Computed values

According to harmonic transition-state theory on RPBE//rev-vdW-DF2, the reaction Ni(CH2CHCH2)(Cp)* → Ni(CH2CHCH2)* + (Cp)* on Al/Ni-terminated NiAl(110) precovered with 4.3 C2H5 per nm² (0.94 nm² cell) (remark: the layer rearranges into a higher form than its reference, and a lower one may exist; a lower path, on which other bonds change too, may exist; a lower path may have been missed; only an estimate, as no saddle converged; may be too fast, as any rise to the separated fragments isn't counted) has a log10 of the reaction probability per collision from the gas (300 °C, if the layer doesn't block it) of -46.9.
According to DFT-r2SCAN, an O atom (bonded to 2 In and 2 Zn at 2.08 to 2.14 Å) in amorphous mixed oxide of indium, gallium and zinc in the atomic proportions 1:3:6 (defect-free, quenched sample 6) (remark: such values missed their lab check; a learned potential made the glass) has a quadrupole coupling C_Q of ¹⁷O of 3.38 MHz and a field-gradient asymmetry η of 0.51.
According to DFT-HSE06, Y on Hf's site in a stack of monoclinic HfO2(010) between Mo(110) electrodes (2.6 Å from the electrode's outer plane at interface 1, at a site bonded to 1 Mo + 5 O, 9.4×10¹³ per cm²) (remark: one site in one model; a hybrid's energy for a metal is a doubtful reference; not checked against measurements) has a formation energy at the electrode's Fermi level (against hcp Y and hcp Hf) of -0.42 eV.
According to HSE06 ΔSCF on r²SCAN+rVV10 geometries, an N atom (in C6H14N; bonded to 2 C, and to Ti of the surface) of the adsorbed product of the step SiH3* → SiH2* + H* (earlier: SiH3(NiPr2) dissociates at its bond to NiPr2) on clean anatase TiO2(101) surface (coverage 0.86 per nm²) (remark: not checked against measurements; the product may have lower forms) has a core-level N 1s binding-energy shift (relative to N bonded to 2 C and Si in gaseous SiH3(NiPr2)) of -0.91 eV.
According to DFT-r2SCAN, an O atom (bonded to 3 Ga; 3.40 Å from the defect) at an O vacancy holding one H (charge -1; as H on metal; the missing O was bonded to 3 Ga and 1 Zn; nearest metals Ga at 1.5 Å, Ga at 1.8 Å, Zn at 2.2 Å, Ga at 2.4 Å and Zn at 3.4 Å) in amorphous mixed oxide of indium, gallium and zinc in the atomic proportions 1:4:1 (remark: such values missed their lab check; a learned potential made the glass; it may ionize in a larger cell; metals trap two of the electrons, and in HSE06 such forms are almost never as stable as charge +1) has a quadrupole coupling C_Q of ¹⁷O of 4.97 MHz and a field-gradient asymmetry η of 0.51.
At the DFT-r2SCAN level, an interfacial Ge dangling bond (Si₂Ge back-bonds) at SiO2 on unstrained Si0.5Ge0.5(001) (0.9 Å into the Si0.5Ge0.5 from interface 1, total charge 0, reaction: Ge-H + HF → Ge-F + H2) (remark: one path at one site in one model; not checked against measurements) shows an energy of the initial state relative to the neutral passivated site alone and HF in the gas of -0.25 eV, an energy of the transition state relative to the neutral passivated site alone and HF in the gas of 1.55 eV, an energy of the final state relative to the neutral passivated site alone and HF in the gas of 0.63 eV and a reaction energy from separated reactants to separated products of -0.38 eV.
At the DFT-r2SCAN level, an O vacancy with added H near the interface of amorphous Al2O3 on bixbyite In2O3(001) (5.2 Å into the amorphous Al2O3 from interface 1) (remark: one site in one model; the defect moves or rebonds away from this site; a lower structure may be missing; the passivant doesn't stay bonded at the defect; includes a wider rearrangement of the stack; its depth differs with its charge; not checked against measurements) shows a binding energy (positive if bound) relative to a free H atom (charge +2 before and after) of -0.15 eV.
According to HSE06+rVV10 on r²SCAN+rVV10 geometries, one strontium atom on free-standing monolayer 1H-MoTe2 with one molybdenum vacancy (remark: not checked against measurements; leaving the opening costs more) has a barrier to pass through the sheet from its deepest site of 2.28 eV.
At the optB86b-vdW level, a bilayer of GaSe-type Ga2SeTe (Te-Ga-Ga-Se from the bottom) on ZrSe2 sliding from AbC AbbA to AbC BccB stacking (sites lettered from the bottom, anions in capitals, strained to a common lattice) (remark: not checked against measurements) shows a lattice constant of 3.848 Å.
According to DFT-PBEsol, the band of the antisymmetric N-H stretch of hydrogen-bonded NH2 bonded to Si (mixed with the antisymmetric N-H stretch of weakly hydrogen-bonded NH2 bonded to Si; one mode per cell) at the reacting site after the step Ru(dmbd)(CO)3 → Ru(dmbd)(CO)2* + CO (dmbd = 2,3-dimethylbutadiene) on β-Si3N4(0001) with 6.0 NH2 and 6.0 NH per nm² (1.5 nm² cell) (remark: such values missed their lab check in r2SCAN+rVV10; the product may have lower forms) has a harmonic wavenumber of 3498 cm-1.
According to DFT-HSE06, the oxygen-germanium pair (O_{i}–Ge_{La}) in A-La2O3 (charge 0, spin 1/2, about C1 symmetry, nucleus: La with 7 O at 2.36 to 2.72 Å, 2.49 Å from the atom with the most spin) (remark: this charge is never the stable one; the isotropic part lacks core polarization) has an isotropic ¹³⁹La hyperfine coupling a of 69.4 MHz and an axial ¹³⁹La hyperfine coupling b (A∥ = a + 2b) of 27.7 MHz.
According to rev-vdW-DF2, the transition state for O diffusion into Si-terminated IrSi(011) (axes b < a < c, the most weakly bound atom of an adsorbed layer of 10.2 O atoms/nm² (8 per cell), with the others left on the surface, between its most stable site on the surface and that up to 2.15 Å deep) (remark: the layer reconstructs the surface, and other reconstructions may be lower; a whole plane shifted sideways, so it may depend on the slab's size; the highest saddle may be that of a move along the surface; the saddle leads to a state with a displaced host atom) has a largest displacement of a host atom (in the cell, from all its O atoms together) of 3.46 Å and a strain energy of the host lattice (in the cell, from all its O atoms together) of 12.49 eV.
According to PBEsol (partly with r²SCAN force constants) + T-matrix and Boltzmann transport, interstitial Al in ZnInGaO4 [R3m] (ordered model, charge +3, no free-carrier scattering, averaged over directions) (remark: the same calculation in r2SCAN missed its lab check on dopants that give free carriers; the defect's scattering is probably a little low; the real, disordered material conducts heat much less well) has a lattice thermal conductivity at 300 K (1e17 defects/cm³) of 22.7 W/(m K), a lattice thermal conductivity at 300 K (1e18 defects/cm³) of 22.5 W/(m K), a lattice thermal conductivity at 300 K (1e19 defects/cm³) of 20.8 W/(m K), a lattice thermal conductivity at 300 K (1e20 defects/cm³) of 14.1 W/(m K) and a lattice thermal conductivity at 300 K (1e21 defects/cm³) of 6.51 W/(m K).
At the r²SCAN on r²SCAN+rVV10 geometries level, an F atom (in C4F5; bonded to C; F-C 1.33 Å; one of 4 alike) of reacted hexafluorobutadiene (split into C4F5 (on O) and F (on Hf)) on aminated monoclinic HfO2(001) (bridging NH2: 3.8 nm⁻², bridging OH: 3.8 nm⁻²) (coverage 0.95 per nm²) (remark: the surface is metastable, as it has a lower form; other products may be lower) shows a Bader charge of F (ground state) of -0.68 e, a Bader charge of F (with the core hole, counting its charge) of 0.05 e, an adsorbate's gain of Bader electrons with the core hole (which overstates the charge transfer) of 0.15 and a range of the initial-state F 1s shifts over the like atoms (highest less lowest) of 0.32 eV.
At the r²SCAN+rVV10 level, the reaction Al-O + H2 → Al-H + H-O of one molecule with one Al-O bond in Zr2Al2O7 in the amorphous state (at one 1.73 Å bond picked as typical, with the attacked Al bonded to 4 O, and the leaving O to 2 Al and 1 Zr at angles of 117° and 130° to the bond, with the molecule beside it, before it reacts) (remark: a learned potential made the glass; other bonds change too) shows a distance from the attacked Al to the leaving O of 1.74 Å, a distance from the attacked Al to the molecule's attacking H of 2.38 Å, a distance from the molecule's attacking H to the transferred H of 0.74 Å and a distance from the leaving O to the transferred H of 2.11 Å.
According to optB86b-vdW, an antiparallel bilayer of CdI2-type ZnBr2 on PtSe2 in AbC BaC stacking (sites lettered from the bottom, anions in capitals, strained to a common lattice) (remark: not checked against measurements; sensitive to the choice of valence shells) has an energy relative to AbC AcB stacking of -2.65 meV per unit cell and an interlayer spacing between the facing atomic planes of 3.186 Å.
According to RPBE//rev-vdW-DF2, decomposition of adsorbed CHCH(CH)O to adsorbed CHCHO and adsorbed CH on the Ir(100) surface has an activation barrier from the adsorbed reactant of 0.55 eV.
According to DFT-r2SCAN, interstitial H in amorphous Ga-Sn oxide (Ga:Sn = 1:1) (charge -1, as a hydroxyl whose O is bonded to Ga at 1.97 Å, Ga at 1.97 Å, Ga at 2.29 Å, with the next O 2.32 Å from H) (remark: a learned potential made the glass; this method's wavenumbers just missed their lab check) has a harmonic O-H stretch wavenumber of 3622 cm-1, a O-H bond length of 0.974 Å and a Bader charge of H of 0.60 e.
According to DFT-r2SCAN, Nb segregated to the coincidence interface between Ru(0001) and Si-terminated 3C-SiC(111) (substituting on the most compressed Ru site, one solute atom per 0.76 nm², matched at 4:3 surface cells, rotated by 30°, SiC strained by 1.4% and 1.4%) (remark: not checked against measurements; an idealized interface, with no sites tried inside the SiC) has a segregation energy from a substitutional site in bulk Ru (negative if bound) of -0.01 eV.
According to transition-state theory with Eckart tunneling on r²SCAN-D4//ωB97X-D3(BJ), the homogeneous gas reaction in which InHCl2 and SiH4 swap ligands to yield InH2Cl and SiH3Cl (remark: not checked against measurements) has a log10 of the rate constant in cm³ molecule⁻¹ s⁻¹ (100 °C, high-pressure limit) of -23.2, a log10 of the rate constant in cm³ molecule⁻¹ s⁻¹ (200 °C, high-pressure limit) of -21.1, a log10 of the rate constant in cm³ molecule⁻¹ s⁻¹ (300 °C, high-pressure limit) of -19.6 and a log10 of the rate constant in cm³ molecule⁻¹ s⁻¹ (400 °C, high-pressure limit) of -18.6.
At the HSE06-D3(BJ)//r²SCAN+rVV10 with a CCSD(T) cluster correction level, the etch step (*O)3SiF + HF(g) → (*O)2SiF2 + *OH (HF breaking the Si-O back bond, with a neighbouring group of the surface as the proton's relay) on α-cristobalite SiO2(101) with 4.9 NH2 per nm² (1.63 nm² cell) (remark: r2SCAN+rVV10 missed its lab check on barriers; the surface is metastable, as it has a lower form) shows an activation barrier (from the adsorbed state) of 1.36 eV, a transition-state energy (relative to the separated reactants) of 0.76 eV and a reverse barrier of 0.99 eV.
According to DFT-r2SCAN, a Zn atom (bonded to 4 O; 3.64 Å from the defect) at interstitial H (charge +1; as a hydroxyl; nearest metals Ga at 2.4 Å, Ga at 2.4 Å, Zn at 2.5 Å, Zn at 2.6 Å and Zn at 2.9 Å) in amorphous Ga-Zn-O with Ga:Zn = 1:1 (remark: such values missed their lab check; a learned potential made the glass) has a quadrupole coupling C_Q of ⁶⁷Zn of 32.8 MHz and a field-gradient asymmetry η of 0.29.
At the r²SCAN molecular dynamics level, a recoiling Al atom in AlAs [F-43m] (bonded to 4 As, 144-atom cell at 0 K, kicked about 3° off [111], 3° from pointing at a bonded neighbour, on a line that passes 0.1 Å from the As atom 2.5 Å ahead, one trajectory after a recoil of 24.8 eV) shows a time of the highest potential energy of 157.3 fs, a distance of the struck atom from its site (at the highest potential energy) of 4.22 Å, a closest Al-Al approach in the cell of 2.27 Å, a closest Al-As approach in the cell of 1.43 Å and a closest As-As approach in the cell of 2.18 Å.
According to r²SCAN+rVV10, Cd adatom on free-standing single-layer 1T-PtSe2 with a V_Pt monovacancy (where it lands from above, in a periodic sheet of 47 atoms) has a highest filled level relative to the vacuum (on the atom's side) of -5.17 eV and a lowest empty level relative to the vacuum (on the atom's side) of -4.42 eV.